{"compound": "C₁₂H₉Br₂IN₂Zn", "space_group": "P1̄", "method": "r²SCAN with spin–orbit coupling", "r2SCAN band gap with spin-orbit coupling [eV]": 1.90}
{"compound": "Cl5 Tl3 Zn1", "space_group": "I4/mcm", "method": "r²SCAN with spin–orbit coupling", "r2SCAN band gap with spin-orbit coupling [eV]": 3.32}